Calculated properties

formula & symmetry & case & theory & calculated band gap [eV] & measured \\
\hline
kyawthuite (BiSbO4) & C2/c & - & B3LYP & 4.23 & - \\
LaSbS2Br2 & P2_1/c & r2SCAN+rVV10 optimized structure & r2SCANh & 3.03 & - \\
Bi2ZnB2O7 & Pba2 & - & r2SCANh & 3.66 & Bi2ZnB2O7 (phase not stated): band gap 3.03 eV \\
Ba3Sr2Ti5O15 & C2/m & on the r2SCAN structure & r2SCAN with spin-orbit coupling & 2.18 & Ba0.6Sr0.4TiO3 (alloy, Pm-3m): optical gap 3.1 eV (ceramic, UV-vis absorption) \\